Crystal	Space group	System	Functional	Remark	ΔE$_f$ [eV]
trigonal PdAu$_3$In$_3$Sn$_3$	P3m1	neutral tin antisite on the gold site (next to 1 Au, 1 In and 6 Sn), 30-atom supercell, referenced to the pure elements	r2SCAN	-	0.98
monoclinic YScN$_2$	C2/m	neutral yttrium self-interstitial, 32-atom supercell, referenced to the pure elements	LDA	doubtful: it includes the strain energy of another functional's geometry	5.74